Computed values

HfPdCuGa (F-43m) was studied in rev-vdW-DF2, where its density of states within about 0.4 eV of the Fermi energy equals 0.370 states/eV per atom.